First-principles data

rev-vdW-DF2//r²SCAN+rVV10 predicts that the etch step *GaF2 + HF(g) → *GaF2-F + H (on 1 P), where F is shared with Ga (HF splitting its H-F bond; once the site has reacted with 2 HF) on pristine GaP(110) surface (1.25 nm² cell) (remark: not checked against measurements; a barrierless path may exist) has an activation barrier (from an intermediate) of 0.52 eV, a transition-state energy (relative to the separated reactants) of -0.67 eV and a reverse barrier (from an intermediate) of 0.59 eV.

HSE06-D3(BJ)//r²SCAN+rVV10 predicts that the etch step (*Ge)2(*GeH)Si(OH) + H2O(g) → (*Ge)2Si(OH)2 + *GeH2 (H2O breaking the Si-Ge dimer bond) on Si$_{0.5}$Ge$_{0.5}$(100) surface with OH on the Si atom and H on the Ge atom of every dimer, on alternating sides of the dimer row (at the Si that starts bonded to O at 1.66, Ge at 2.39, Ge at 2.39 and Ge at 2.46 Å, whose 2.46 Å bond breaks, 1.22 nm² cell) (remark: r2SCAN+rVV10 missed its lab check on barriers; one random arrangement of the alloy) has an activation barrier (from the adsorbed state) of 1.35 eV, a transition-state energy (relative to the separated reactants) of 0.79 eV and a reverse barrier of 1.61 eV.

rev-vdW-DF2//r²SCAN+rVV10 gives the reaction H2(g) + CH3* → H* + CH4(g) (exchange with a surface group; the molecule's H atom bonds to the surface group's C atom, and the rest of the molecule stays on the surface) at a surface In atom on otherwise clean InN(10$\bar{1}$0) surface (a neighbouring N bears H, 1.61 nm² cell) (remark: not checked against measurements) an activation barrier (from the adsorbed state) of 1.10 eV, a transition-state energy (relative to the separated reactants) of 1.00 eV, a reverse barrier (from the adsorbed products) of 1.13 eV and an overall barrier (largest rise from any state to a later one, desorption included) of 1.10 eV.

HSE06-D3(BJ)//r²SCAN+rVV10 with a CCSD(T) cluster correction gives the etch step (*Si)(*SiH)2SiI + I(g) → (*SiH)2SiI2 + *Si• (I• breaking the Si-Si back bond) on Si(110) capped by a monolayer of H, one on each topmost Si (1.25 nm² cell) (remark: this method missed its lab check on barriers; semilocal DFT tends to lower or remove radicals' barriers) an activation barrier (from the adsorbed state) of 0.83 eV and a reverse barrier of 0.72 eV.